one-shot HSE06 on r2SCAN+rVV10 orbitals and geometries run on unsupported (111) thin film of brookite-phase TiO₂ with 6 cation layers, orientation given in the axes of a 9.2 × 5.4 × 5.1 Å cell, both faces clean (remark: this method missed its lab check; the k-mesh can miss a band edge) finished: depth of the bulk valence band maximum below the average of the two surface vacuum levels = 8.29 eV
r2SCAN+rVV10 run on polar o-phase (Pca21) HfO₂ (111) film with 5 layers of metal ions and vacuum on both sides, polar axis along c, each face with 1 × (2 N substituted for 3 O) per 45 Å² surface cell (remark: not checked against measurements; the k-mesh can miss a band edge) finished: ionisation energy of the positively polarised face = 4.62 eV, electron affinity (positive polarization face) = 1.89 eV, theoretical E_gap (counting any surface states) = 2.7 eV
r2SCAN+rVV10 run on t-Hf₀.₅Zr₀.₅O₂ (110) slab in vacuum (P42/nmc, 6 cation layers), alternating Hf/Zr planes, coverage of 2 O_ads (peroxo) per 26 Å² per side, indexed to a 3.6 × 3.6 × 5.2 Å cell (remark: the same calculation in HSE06 missed its lab check; it may have no barrier to the lower form; only metastable; the k-mesh can miss a band edge) finished: depth of the bulk valence band maximum below the average of the two surface vacuum levels = 8.48 eV
r2SCAN+rVV10 run on polar o-phase (Pca21) Hf₀.₅Zr₀.₅O₂ (111) film with 6 layers of metal ions and vacuum on both sides, polar axis c, Hf and Zr in alternate planes, with 1 × (OH⁻ added on the positive face and H⁺ added on the negative face), doped with 1 La for Hf and 1 interstitial H per 45 Å² cell, dopants in the outermost cation layer at the polarization's positive face (remark: not checked against measurements; sensitive to the arrangement of H; the k-mesh can miss a band edge) finished: ionisation energy of the positively polarised face = 6.21 eV, IP on the negative side of the polarization = 6.28 eV, electron affinity (positive polarization face) = 1.81 eV, electron affinity of the negative polar surface = 1.89 eV, theoretical E_gap (counting any surface states) = 4.4 eV